DFT results

Eu₃Bi₂S₄F₄ (I4/mmm, no. 139) by r²SCAN+D3(BJ) => volume 20.2 Å^3/atom